Relaxed structures from a DFT study of the etch step CCl4(g) → CCl3 (near the surface, with no covalent bond to it) + Cl (on 2 Zr), where the CCl3 is held as a cation (CCl4 breaking its C-Cl bond) on bare monoclinic ZrO2(001)

They can include metastable forms and reference structures, such as a clean host or a free molecule. Learned potentials proposed many of the starting structures, and made any amorphous part.

A slab (64 O and 32 Zr atoms), relaxed in r2SCAN+rVV10 with the first 24 atoms held:
96
Lattice="10.2553 0 0 0 10.4642 0 0 0 27.5" pbc="T T F"
O 4.068 3.734 6
O 9.196 3.734 6
O 4.068 8.966 6
O 9.196 8.966 6
O 1.314 1.067 6.239
O 6.441 1.067 6.239
O 1.314 6.299 6.239
O 6.441 6.299 6.239
Zr 2.827 5.001 6.896
Zr 7.954 5.001 6.896
Zr 2.827 10.233 6.896
Zr 7.954 10.233 6.896
Zr 0.121 2.426 7.085
Zr 5.249 2.426 7.085
Zr 0.121 7.658 7.085
Zr 5.249 7.658 7.085
O 1.55 3.726 7.686
O 6.678 3.726 7.686
O 1.55 8.959 7.686
O 6.678 8.959 7.686
O 3.697 1.302 7.989
O 8.825 1.302 7.989
O 3.697 6.534 7.989
O 8.825 6.534 7.989
O 3.952 3.99 8.613
O 9.08 3.99 8.614
O 3.952 9.222 8.614
O 9.08 9.222 8.613
O 0.931 1.583 8.968
O 6.059 1.583 8.968
O 0.931 6.815 8.968
O 6.059 6.815 8.968
Zr 2.489 2.841 9.505
Zr 7.616 2.841 9.506
Zr 2.488 8.074 9.506
Zr 7.616 8.073 9.506
Zr 4.811 0.237 9.81
Zr 9.938 0.238 9.81
Zr 4.81 5.47 9.81
Zr 9.938 5.47 9.81
O 1.23 4.185 10.34
O 6.357 4.185 10.34
O 1.229 9.417 10.34
O 6.357 9.417 10.34
O 3.273 1.333 10.732
O 8.401 1.333 10.732
O 3.273 6.565 10.732
O 8.401 6.565 10.732
O 3.613 3.902 11.25
O 8.74 3.902 11.25
O 3.613 9.134 11.251
O 8.74 9.134 11.25
O 5.656 1.05 11.642
O 0.529 1.05 11.642
O 0.528 6.282 11.643
O 5.656 6.282 11.642
Zr 2.076 4.998 12.172
Zr 7.204 4.998 12.172
Zr 2.076 10.23 12.172
Zr 7.204 10.23 12.172
Zr 4.398 2.394 12.477
Zr 9.526 2.394 12.477
Zr 4.398 7.626 12.477
Zr 9.525 7.626 12.477
O 0.828 3.653 13.014
O 5.955 3.653 13.013
O 0.828 8.885 13.014
O 5.956 8.885 13.013
O 2.933 1.246 13.369
O 8.062 1.245 13.368
O 2.934 6.476 13.369
O 8.06 6.478 13.369
O 3.19 3.933 13.994
O 8.317 3.934 13.994
O 3.19 9.166 13.994
O 8.318 9.166 13.994
O 0.205 1.513 14.3
O 5.333 1.513 14.299
O 0.205 6.745 14.299
O 5.332 6.745 14.299
Zr 1.636 2.813 14.898
Zr 6.761 2.815 14.898
Zr 1.633 8.047 14.898
Zr 6.763 8.045 14.898
Zr 4.056 0.237 15.086
Zr 9.182 0.239 15.086
Zr 4.054 5.471 15.086
Zr 9.184 5.469 15.086
O 0.444 4.172 15.741
O 5.57 4.173 15.741
O 0.442 9.405 15.741
O 5.572 9.404 15.741
O 2.815 1.504 15.982
O 7.941 1.506 15.982
O 2.813 6.738 15.982
O 7.942 6.736 15.982

A slab (1 C, 4 Cl, 64 O and 32 Zr atoms), relaxed in r2SCAN+rVV10 with the first 24 atoms held:
101
Lattice="10.2553 0 0 0 10.4642 0 0 0 27.5" pbc="T T F"
O 4.068 3.734 6
O 9.196 3.734 6
O 4.068 8.966 6
O 9.196 8.966 6
O 1.314 1.067 6.239
O 6.441 1.067 6.239
O 1.314 6.299 6.239
O 6.441 6.299 6.239
Zr 2.827 5.001 6.896
Zr 7.954 5.001 6.896
Zr 2.827 10.233 6.896
Zr 7.954 10.233 6.896
Zr 0.121 2.426 7.085
Zr 5.249 2.426 7.085
Zr 0.121 7.658 7.085
Zr 5.249 7.658 7.085
O 1.55 3.726 7.686
O 6.678 3.726 7.686
O 1.55 8.959 7.686
O 6.678 8.959 7.686
O 3.697 1.302 7.989
O 8.825 1.302 7.989
O 3.697 6.534 7.989
O 8.825 6.534 7.989
O 3.953 3.989 8.612
O 9.08 3.991 8.612
O 3.952 9.223 8.615
O 9.083 9.222 8.609
O 0.929 1.584 8.971
O 6.055 1.587 8.972
O 0.93 6.816 8.968
O 6.057 6.817 8.972
Zr 2.489 2.841 9.506
Zr 7.618 2.841 9.504
Zr 2.489 8.073 9.504
Zr 7.619 8.073 9.502
Zr 4.809 0.239 9.813
Zr 9.939 0.235 9.811
Zr 4.811 5.466 9.809
Zr 9.936 5.471 9.81
O 1.23 4.187 10.336
O 6.359 4.183 10.339
O 1.234 9.42 10.338
O 6.368 9.43 10.326
O 3.268 1.331 10.738
O 8.398 1.331 10.736
O 3.272 6.563 10.73
O 8.397 6.565 10.734
O 3.612 3.896 11.247
O 8.74 3.898 11.247
O 8.751 9.135 11.241
O 3.617 9.133 11.252
O 0.526 6.282 11.642
O 5.647 6.265 11.648
O 0.523 1.045 11.65
O 5.648 1.041 11.656
Zr 2.077 5 12.165
Zr 7.202 4.992 12.172
Zr 2.078 10.229 12.172
Zr 7.21 10.229 12.162
Zr 4.388 2.389 12.489
Zr 9.518 2.394 12.48
Zr 4.399 7.623 12.475
Zr 9.526 7.63 12.479
O 0.815 3.663 13.009
O 5.949 3.65 13.017
O 5.993 8.845 12.972
O 0.848 8.872 13.014
O 2.925 1.232 13.38
O 8.049 1.245 13.378
O 2.927 6.482 13.363
O 8.053 6.48 13.369
O 3.186 3.931 13.973
O 8.313 3.93 13.985
O 3.21 9.159 14.013
O 8.349 9.159 13.976
O 0.194 1.519 14.304
O 5.304 1.531 14.322
O 0.198 6.753 14.301
O 5.318 6.759 14.309
Zr 1.616 2.836 14.895
Zr 6.762 2.803 14.898
Zr 1.651 8.028 14.898
Zr 6.782 8.041 14.87
Zr 4.032 0.245 15.118
Zr 9.183 0.234 15.087
Zr 4.061 5.449 15.075
Zr 9.179 5.469 15.081
O 0.464 9.409 15.743
O 5.651 9.467 15.656
O 0.415 4.179 15.754
O 5.584 4.173 15.753
O 7.946 1.502 15.994
O 2.804 1.583 15.979
O 2.767 6.649 15.969
O 7.946 6.735 15.989
Cl 3.115 9.415 17.623
Cl 5.283 7.402 18.015
C 4.525 8.864 18.651
Cl 5.691 10.174 18.743
Cl 3.855 8.522 20.245

A slab (1 C, 4 Cl, 64 O and 32 Zr atoms), relaxed in r2SCAN+rVV10 with the first 24 atoms held:
101
Lattice="10.2553 0 0 0 10.4642 0 0 0 27.5" pbc="T T F"
O 4.068 3.734 6
O 9.196 3.734 6
O 4.068 8.966 6
O 9.196 8.966 6
O 1.314 1.067 6.239
O 6.441 1.067 6.239
O 1.314 6.299 6.239
O 6.441 6.299 6.239
Zr 2.827 5.001 6.896
Zr 7.954 5.001 6.896
Zr 2.827 10.233 6.896
Zr 7.954 10.233 6.896
Zr 0.121 2.426 7.085
Zr 5.249 2.426 7.085
Zr 0.121 7.658 7.085
Zr 5.249 7.658 7.085
O 1.55 3.726 7.686
O 6.678 3.726 7.686
O 1.55 8.959 7.686
O 6.678 8.959 7.686
O 3.697 1.302 7.989
O 8.825 1.302 7.989
O 3.697 6.534 7.989
O 8.825 6.534 7.989
O 3.953 3.989 8.612
O 9.08 3.991 8.612
O 3.952 9.224 8.615
O 9.083 9.222 8.61
O 0.929 1.584 8.971
O 6.055 1.587 8.972
O 0.93 6.817 8.968
O 6.057 6.817 8.972
Zr 2.489 2.841 9.506
Zr 7.618 2.84 9.504
Zr 2.489 8.073 9.504
Zr 7.619 8.073 9.502
Zr 4.809 0.239 9.813
Zr 9.939 0.235 9.811
Zr 4.811 5.466 9.809
Zr 9.936 5.471 9.81
O 1.23 4.187 10.336
O 6.359 4.183 10.339
O 1.234 9.42 10.338
O 6.368 9.43 10.326
O 3.268 1.331 10.738
O 8.397 1.331 10.736
O 3.272 6.563 10.729
O 8.397 6.564 10.733
O 3.612 3.896 11.247
O 8.74 3.898 11.247
O 8.751 9.135 11.241
O 3.617 9.133 11.252
O 0.525 6.282 11.642
O 5.647 6.265 11.648
O 0.523 1.044 11.651
O 5.648 1.041 11.656
Zr 2.076 5 12.165
Zr 7.202 4.992 12.171
Zr 2.078 10.229 12.172
Zr 7.21 10.229 12.162
Zr 4.388 2.389 12.489
Zr 9.518 2.393 12.48
Zr 4.399 7.623 12.475
Zr 9.526 7.63 12.479
O 0.815 3.662 13.01
O 5.949 3.651 13.017
O 5.993 8.845 12.972
O 0.847 8.872 13.015
O 2.926 1.231 13.381
O 8.049 1.244 13.378
O 2.927 6.48 13.362
O 8.053 6.48 13.369
O 3.186 3.93 13.974
O 8.313 3.93 13.985
O 3.21 9.158 14.013
O 8.348 9.159 13.977
O 0.194 1.518 14.306
O 5.304 1.532 14.322
O 0.198 6.752 14.3
O 5.318 6.759 14.309
Zr 1.617 2.834 14.895
Zr 6.761 2.805 14.898
Zr 1.649 8.03 14.899
Zr 6.783 8.04 14.87
Zr 4.033 0.244 15.118
Zr 9.181 0.235 15.088
Zr 4.059 5.45 15.074
Zr 9.181 5.468 15.081
O 0.462 9.409 15.745
O 5.654 9.469 15.656
O 0.416 4.179 15.755
O 5.582 4.173 15.754
O 7.944 1.503 15.994
O 2.804 1.58 15.98
O 2.765 6.649 15.968
O 7.947 6.734 15.989
Cl 3.125 9.41 17.625
Cl 5.293 7.389 18
C 4.534 8.847 18.647
Cl 5.701 10.155 18.75
Cl 3.865 8.491 20.238

A slab (1 C, 4 Cl, 64 O and 32 Zr atoms), relaxed in r2SCAN+rVV10 with the first 24 atoms held:
101
Lattice="10.2553 0 0 0 10.4642 0 0 0 27.5" pbc="T T F"
O 4.068 3.734 6
O 9.196 3.734 6
O 4.068 8.966 6
O 9.196 8.966 6
O 1.314 1.067 6.239
O 6.441 1.067 6.239
O 1.314 6.299 6.239
O 6.441 6.299 6.239
Zr 2.827 5.001 6.896
Zr 7.954 5.001 6.896
Zr 2.827 10.233 6.896
Zr 7.954 10.233 6.896
Zr 0.121 2.426 7.085
Zr 5.249 2.426 7.085
Zr 0.121 7.658 7.085
Zr 5.249 7.658 7.085
O 1.55 3.726 7.686
O 6.678 3.726 7.686
O 1.55 8.959 7.686
O 6.678 8.959 7.686
O 3.697 1.302 7.989
O 8.825 1.302 7.989
O 3.697 6.534 7.989
O 8.825 6.534 7.989
O 3.953 3.989 8.612
O 9.08 3.991 8.612
O 3.952 9.223 8.614
O 9.083 9.222 8.61
O 0.929 1.584 8.971
O 6.055 1.587 8.972
O 0.93 6.816 8.968
O 6.057 6.817 8.972
Zr 2.489 2.841 9.506
Zr 7.618 2.841 9.504
Zr 2.489 8.073 9.504
Zr 7.619 8.073 9.502
Zr 4.809 0.239 9.813
Zr 9.939 0.235 9.811
Zr 4.811 5.466 9.809
Zr 9.936 5.471 9.81
O 1.23 4.187 10.336
O 6.359 4.183 10.339
O 1.234 9.42 10.338
O 6.368 9.43 10.326
O 3.268 1.331 10.737
O 8.398 1.331 10.736
O 3.272 6.563 10.729
O 8.397 6.565 10.734
O 3.612 3.896 11.246
O 8.74 3.898 11.247
O 8.751 9.135 11.241
O 3.617 9.133 11.252
O 0.526 6.283 11.642
O 5.647 6.265 11.648
O 0.523 1.045 11.65
O 5.648 1.041 11.656
Zr 2.077 5 12.165
Zr 7.202 4.992 12.172
Zr 2.078 10.228 12.173
Zr 7.21 10.23 12.162
Zr 4.388 2.389 12.488
Zr 9.518 2.393 12.48
Zr 4.399 7.623 12.475
Zr 9.526 7.63 12.479
O 0.814 3.664 13.009
O 5.949 3.651 13.017
O 5.993 8.845 12.972
O 0.847 8.872 13.015
O 2.926 1.232 13.38
O 8.049 1.245 13.378
O 2.927 6.482 13.363
O 8.053 6.48 13.369
O 3.186 3.931 13.972
O 8.312 3.93 13.985
O 3.21 9.159 14.012
O 8.348 9.16 13.977
O 0.194 1.519 14.305
O 5.304 1.532 14.322
O 0.198 6.753 14.302
O 5.318 6.759 14.309
Zr 1.615 2.837 14.895
Zr 6.763 2.803 14.898
Zr 1.652 8.028 14.899
Zr 6.781 8.042 14.87
Zr 4.03 0.247 15.118
Zr 9.184 0.234 15.088
Zr 4.061 5.448 15.073
Zr 9.177 5.47 15.081
O 0.465 9.409 15.744
O 5.65 9.469 15.655
O 0.413 4.181 15.755
O 5.584 4.172 15.753
O 7.946 1.501 15.995
O 2.803 1.586 15.979
O 2.768 6.646 15.968
O 7.945 6.736 15.989
Cl 3.109 9.416 17.617
Cl 5.288 7.414 18.016
C 4.522 8.874 18.647
Cl 5.681 10.191 18.736
Cl 3.853 8.533 20.241
